With r²SCAN+D4, we obtain for (NHCl2)(Cl2) (P-1) a net spin moment of 0.00 Bohr magnetons per atom.

Calculations on MAX-phase Ti2GaC (compare: mixture) with LDA yield a LDA equilibrium volume of 12.98 Å³ per atom and a formation energy in the local density approximation of -0.836 eV/atom.

Calculations on TiSi2O6 (P-1) with r²SCAN+rVV10 yield a heat of formation of -3.13 eV/atom.

Calculations on ZrCl (P-3m1) with rev-vdW-DF2 yield a heat of formation of -1.39 eV/atom. When ZrCl (R-3m) is measured, the formation enthalpy is -63 kcal/mol (single crystal, 298.15 K).

With r²SCAN, we obtain for Sc3NiCuSi (P21/m) a volumetric mass density of 4.49 g/cc, an energy relative to competing phases of 42 meV per atom, an E_coh of 4.76 eV/atom and a D(EF) of 0.57 per eV per atom.

With r²SCAN+rVV10, we obtain for Cs4MoO5 (I-4) a calculated band gap of 2.01 eV.

With r²SCAN, we obtain for YWN3 (Pna21) a volume per atom of 12.0 Å³ per atom.

With r²SCAN+U, we obtain for CoFe2TcO6 (R32) a net spin moment of 0.00 Bohr magnetons per atom.